A Zn atom (neighbours O at 1.93, 2.00 and 2.11 Å; H at 1.59 Å; nearest metal Zn at 2.68 Å; 1.59 Å from the defect) at interstitial H (charge -1; as H on metal; nearest metals Zn at 1.6 Å, Zn at 1.9 Å, In at 2.2 Å, Zn at 3.0 Å and In at 3.4 Å) in a-In-Zn-O (cation ratio In:Zn = 1:2) was studied in HSE06 ΔSCF on r²SCAN geometries (remark: not checked against measurements; a learned potential made the glass; usually not the lowest form at this charge; without the cell's charged background, about 0.2 eV higher per unit of positive charge), where its core-level Zn 2p binding-energy shift (relative to its element's mean in the defect-free film) equals 0.41 eV.

Within PBEsol ΔSCF on HSE06 geometries, a Zn atom (bonded to 3 O at 1.99 to 2.12 Å and 1 Zn at 2.48 Å; 2.0 Å from the defect's centre; 7.3 Å into the amorphous In3GaZn2O8 from the other interface) at an O vacancy (charge 0; 6.8 Å into the amorphous In3GaZn2O8 from the interface) in a stack of Al₂O₃ on In₃GaZn₂O₈ (both amorphous) (remark: atoms' shifts narrowly missed their lab check; one small model of the interface; includes a wider rearrangement of the stack; atoms move off their sites) is found to have a core-level Zn 2p binding-energy shift (relative to the same atom without the defect) of -0.45 eV, an initial-state part of the Zn 2p shift (relative to the same atom without the defect) of 0.34 eV and a final-state (screening) part of the Zn 2p shift (relative to the same atom without the defect) of -0.79 eV.

Within r²SCAN ΔSCF, a Zn atom (neighbours O at 1.96, 2.00 and 2.01 Å; H at 1.60 Å; nearest metal Zn at 2.73 Å; 1.6 Å from the defect) at an O vacancy holding one H (charge -1; as H on metal; the missing O was bonded to 1 Ga and 2 Zn; nearest metals Zn at 1.6 Å, Ga at 1.7 Å, Zn at 2.1 Å, Zn at 3.2 Å and Ga at 3.3 Å) in amorphous In-Ga-Zn-O (In:Ga:Zn = 1:1:2) (remark: not checked against measurements; a learned potential made the glass; it may ionize in a larger cell; metals trap two of the electrons, and in HSE06 such forms are almost never as stable as charge +1; without the cell's charged background, about 0.2 eV higher per unit of positive charge) is found to have a core-level Zn 2p binding-energy shift (relative to its element's mean in the defect-free film) of -0.07 eV.

A Zn atom (with a share of the trapped electrons; neighbours O at 1.98, 2.01 and 2.03 Å; nearest metal In at 2.61 Å; 2.52 Å from the defect) at interstitial H (charge -1; as a hydroxyl; nearest metals Zn at 2.3 Å, In at 2.5 Å, Zn at 2.5 Å, Zn at 2.7 Å and In at 3.0 Å) in a-In-Zn-O (cation ratio In:Zn = 1:1) was studied in HSE06 ΔSCF on r²SCAN geometries (remark: not checked against measurements; a learned potential made the glass; it may ionize in a larger cell; metals trap two of the electrons, and in HSE06 such forms are almost never as stable as charge +1; includes a lasting rearrangement of the glass; without the cell's charged background, about 0.2 eV higher per unit of positive charge), where its core-level Zn 2p binding-energy shift (relative to its element's mean in the defect-free film) equals -0.34 eV.

A Zn atom (neighbours O at 1.92, 2.02 and 2.04 Å; H at 1.63 Å; nearest metal Zn at 2.91 Å; 1.63 Å from the defect) at interstitial H (charge -1; as H on metal; nearest metals Zn at 1.6 Å, Zn at 1.9 Å, In at 2.0 Å, Zn at 2.2 Å and In at 3.4 Å) in amorphous In-Ga-Zn-O (In:Ga:Zn = 5:1:6) was studied in HSE06 ΔSCF on r²SCAN geometries (remark: not checked against measurements; a learned potential made the glass; usually not the lowest form at this charge; without the cell's charged background, about 0.2 eV higher per unit of positive charge), where its core-level Zn 2p binding-energy shift (relative to its element's mean in the defect-free film) equals 0.46 eV.

A Zn atom (neighbours O at 1.90, 1.96, 2.03 and 2.06 Å; nearest metal Ga at 2.75 Å; 2.36 Å from the defect) at interstitial H (charge +1; as a hydroxyl; nearest metals Zn at 2.4 Å, Zn at 2.4 Å, Zn at 2.6 Å, Ga at 2.8 Å and Zn at 2.8 Å) in amorphous In-Ga-Zn-O (In:Ga:Zn = 1:3:6) was studied in LAK ΔSCF on r²SCAN geometries (remark: not checked against measurements; a learned potential made the glass; includes a lasting rearrangement of the glass; without the cell's charged background, about 0.2 eV higher per unit of positive charge), where its core-level Zn 2p binding-energy shift (relative to its element's mean in the defect-free film) equals 0.29 eV.

A Zn atom (neighbours O at 1.75 and 1.76 Å; nearest metal Zn at 2.78 Å; 2.42 Å from the defect) at an O vacancy (charge +2; the missing O was bonded to 4 Zn; nearest metals Zn at 2.3 Å, Zn at 2.4 Å, Zn at 2.6 Å, Zn at 3.3 Å and Zn at 3.4 Å) in amorphous Ga-Zn oxide (Ga:Zn = 1:5) was studied in r²SCAN ΔSCF (remark: not checked against measurements; a learned potential made the glass; without the cell's charged background, about 0.2 eV higher per unit of positive charge), where its core-level Zn 2p binding-energy shift (relative to its element's mean in the defect-free film) equals 1.94 eV.

Within PBEsol ΔSCF on HSE06 geometries, a Zn atom (bonded to 4 O at 1.93 to 2.18 Å; 5.1 Å from the defect's centre; 2.1 Å into the amorphous SiO2 from the interface) at an O vacancy with added H (charge +3; 3.0 Å into the amorphous InGaZnO4 from the interface) in a stack of amorphous SiO2 on amorphous InGaZnO4 (remark: atoms' shifts narrowly missed their lab check; one small model of the interface; includes a wider rearrangement of the stack; an unsure alignment; atoms move off their sites; the passivant doesn't stay bonded at the defect; a final state kept from drawing electrons into an empty level; includes this model's interface dipole) is found to have a core-level Zn 2p binding-energy shift (relative to the mean line inside the amorphous InGaZnO4 without the defect) of 2.35 eV, an initial-state part of the Zn 2p shift (relative to the mean line inside the amorphous InGaZnO4 without the defect) of 1.84 eV and a final-state (screening) part of the Zn 2p shift (relative to the mean line inside the amorphous InGaZnO4 without the defect) of 0.51 eV.

A Zn atom (neighbours O at 1.95, 2.04, 2.08, 2.15 and 2.32 Å; nearest metal In at 3.05 Å) in amorphous In-Ga-Zn-O (In:Ga:Zn = 2:1:2) (defect-free quenched configuration #7) was studied in LAK ΔSCF on r²SCAN geometries (remark: not checked against measurements; a learned potential made the glass), where its core-level Zn 2p binding-energy shift (relative to its element's mean in the defect-free film) equals -0.02 eV.

Within LAK ΔSCF on r²SCAN geometries, a Zn atom (with a share of the trapped electrons; neighbours O at 1.97, 2.09 and 2.11 Å; nearest metal Zn at 2.42 Å; 1.53 Å from the defect) at an O vacancy with one H 4.2 Å away (charge -1; as H on metal; the missing O was bonded to 4 Zn; the metals nearest to the vacant site are Zn at 1.5 Å, Zn at 1.7 Å, In at 2.1 Å, Zn at 2.7 Å and Zn at 3.3 Å) in amorphous In-Ga-Zn-O (In:Ga:Zn = 1:1:4) (remark: not checked against measurements; a learned potential made the glass; it may ionize in a larger cell; metals trap two of the electrons, and in HSE06 such forms are almost never as stable as charge +1; without the cell's charged background, about 0.2 eV higher per unit of positive charge) is found to have a core-level Zn 2p binding-energy shift (relative to its element's mean in the defect-free film) of -0.34 eV.

Within LAK ΔSCF on r²SCAN geometries, a Zn atom (neighbours O at 1.94, 1.97, 2.01 and 2.17 Å; H at 1.85 Å; nearest metal Zn at 2.91 Å; 1.85 Å from the defect) at an O vacancy with one H 2.6 Å away (charge -1; as H on metal; the missing O was bonded to 1 In, 1 Ga and 2 Zn; the metals nearest to the vacant site are Ga at 1.6 Å, In at 1.7 Å, Zn at 2.2 Å, Zn at 2.3 Å and Zn at 3.6 Å) in amorphous In-Ga-Zn-O (In:Ga:Zn = 2:1:1) (remark: not checked against measurements; a learned potential made the glass; metals trap two of the electrons, and in HSE06 such forms are almost never as stable as charge +1; without the cell's charged background, about 0.2 eV higher per unit of positive charge) is found to have a core-level Zn 2p binding-energy shift (relative to its element's mean in the defect-free film) of -0.24 eV.

Within HSE06 ΔSCF on r²SCAN geometries, a Zn atom (neighbours O at 1.96, 1.96 and 2.00 Å; H at 1.71 Å; nearest metal Zn at 3.05 Å; 1.71 Å from the defect) at an O vacancy holding two H (charge 0; as two H on metals; the missing O was bonded to 2 In and 2 Zn; nearest metals Zn at 2.1 Å, In at 2.3 Å, In at 2.5 Å, In at 3.0 Å and Zn at 3.3 Å) in amorphous In-Zn oxide (In:Zn = 2:1) (remark: not checked against measurements; a learned potential made the glass; includes a lasting rearrangement of the glass) is found to have a core-level Zn 2p binding-energy shift (relative to its element's mean in the defect-free film) of 0.21 eV.

The Al_Zn–N_Se complex in sphalerite zinc monoselenide (charge 0, atom: Zn with 1 N at 2.02 Å and 3 Se at 2.53 to 2.55 Å, 2.0 Å from the defect) was studied in PBEsol ΔSCF on r²SCAN geometries (remark: such values missed their lab check, which had only other elements), where its core-level Zn 2p binding-energy shift (relative to the perfect crystal) equals -0.12 eV.

A Zn atom (neighbours O at 1.98, 1.98, 1.99, 2.05 and 2.29 Å; nearest metal Ga at 2.93 Å) in amorphous In-Ga-Zn-O (In:Ga:Zn = 3:2:1) (defect-free quenched configuration #5) was studied in HSE06 ΔSCF on r²SCAN geometries (remark: not checked against measurements; a learned potential made the glass), where its core-level Zn 2p binding-energy shift (relative to its element's mean in the defect-free film) equals -0.20 eV.

Within PBEsol ΔSCF on HSE06 geometries, a Zn atom (bonded to 4 O at 1.96 to 2.07 Å; 2.4 Å from the defect's centre; 6.9 Å into the amorphous InGaZnO4 from the interface) at an O vacancy with added F (charge +1; 6.0 Å into the amorphous InGaZnO4 from the interface) in a stack of Al₂O₃ on InGaZnO₄ (both amorphous) (remark: atoms' shifts narrowly missed their lab check; one small model of the interface; includes a wider rearrangement of the stack) is found to have a core-level Zn 2p binding-energy shift (relative to the same atom without the defect) of 0.20 eV, an initial-state part of the Zn 2p shift (relative to the same atom without the defect) of 0.18 eV and a final-state (screening) part of the Zn 2p shift (relative to the same atom without the defect) of 0.02 eV.

A Zn atom (neighbours O at 1.94, 1.97 and 1.97 Å; H at 1.69 Å; nearest metal Zn at 2.90 Å; 1.69 Å from the defect) at two interstitial H from a split H2 (charge 0; as one H on metal and a hydroxyl; the metals nearest to either H are Zn at 1.7 Å, Zn at 1.7 Å, Zn at 2.3 Å, Zn at 2.4 Å and Zn at 2.6 Å) in a-In-Zn-O (cation ratio In:Zn = 1:5) was studied in LAK ΔSCF on r²SCAN geometries (remark: not checked against measurements; a learned potential made the glass), where its core-level Zn 2p binding-energy shift (relative to its element's mean in the defect-free film) equals 0.08 eV.